Simulation summary

r2SCAN meta-GGA run on AlMnB4 (space group P6/mmm, no. 191) finished: enthalpy of formation = -0.19 eV/atom
r2SCAN+U+rVV10 run on cubic V2HfO7 (space group Pa-3, no. 205) finished: enthalpy of formation = -2.76 eV/atom
r2SCAN+U run on VF2 (space group Pmn21) (remark: the magnetic order is undecided) finished: largest site-resolved magnetic moment = 2.27 μB, μ_0M_s = 0.00 T, E(lowest non-FM order) − E(FM) = -5 meV per magnetic atom
Boltzmann equation in PET-MAD, on a structure that the potential relaxed and DFT didn't run on Cu13Mg6Co4Sb3O26 (space group R3), temperature: 300, grain: 50 finished: average lattice thermal conductivity at 300 K from the Boltzmann transport equation with a machine-learned potential = 11.35 W/(m·K), largest principal value of the lattice thermal conductivity tensor at 300 K (machine learning interatomic potential, phonon BTE) = 15.19 W/(m·K), smallest eigenvalue of κ_lat (ML potential, phonon BTE, T = 300 K) = 9.43 W/(m·K), κL anisotropy (max/min) at 300 K from the phonon BTE with an ML potential = 1.61, mean phonon thermal conductivity κph at 300 K for isotopically pure material (Boltzmann transport, machine-learned force field) = 11.61 W/(m·K), avg. phonon linewidth/frequency (300 K, BTE, ML potential) = 1.16 %
rev-vdW-DF2 run on GaSbSeS2 (space group Cmc21, no. 36) finished: magnetic moment = 0.00 μB/atom
HSE06+D3 run on AuAlGeTe4 (space group I-4) finished: calculated Eg = 0.72 eV
r2SCAN meta-GGA run on TiSc2N3 (space group I4/mmm, no. 139) finished: incompressibility = 235 GPa
r2SCAN+rVV10 run on Al3Ge10P3 (space group Pmm2) finished: magnetic moment = 0.00 μB/atom
r2SCAN meta-GGA run on Al14Zn3Ta2Ge (space group I4/mmm, no. 139) finished: magnetic moment = 0.00 μB/atom
r2SCAN+rVV10 run on Se3S (space group P3121, no. 152) finished: calculated Eg = 1.34 eV
r2SCAN meta-GGA run on Zn3CdMg2Sr3Sb6 (space group P3m1, no. 156) finished: calculated Eg = 0.26 eV
r2SCAN+rVV10 run on Bi3AsTe3 (space group P21/m) finished: magnetic moment = 0.00 μB/atom
DFT (PBEsol) run on TlKS(101) slab (space group Pnma, no. 62) finished: valence band maximum below the vacuum level = 3.40 eV
r2SCAN meta-GGA run on Nb3SiC3 (space group P63/mmc, no. 194) finished: electron-phonon resistivity at 300 K = 53.5 μΩ cm
r2SCAN+rVV10 run on K2Cu3Se3 (space group P63/mcm) finished: magnetic moment = 0.00 μB/atom
DFT (PBEsol) run on TiLa2O5 (space group P21/c, no. 14) finished: density ρ = 5.51 g/cm^3, formation energy with respect to competing phases = 47 meV atom⁻¹; vs experiment: TiLa2O5 (Pnma): density 5500 kg/m³, or 5.5 g/cm³